compound, space group, system, theory, remark, result
Zr₆NbN₇, #148, -, DFT-PBEsol, -, formation energy per atom -1.83 eV/atom
ScBeZn, P-6m2, (0001) surface, DFT (r2SCAN), -, surface formation energy 1.61 J m-2
ternary skutterudite Ge3Ir2Se3, R-3, -, DFT (r2SCAN), -, "phonon thermal conductivity κph in the direction where it is highest, from the Boltzmann equation with r2SCAN at 300 K 9.95 W m-1 K-1"
ErHS, #187, -, DFT (r2SCAN), 4f moments left out, magnetic moment 0.00 μB/atom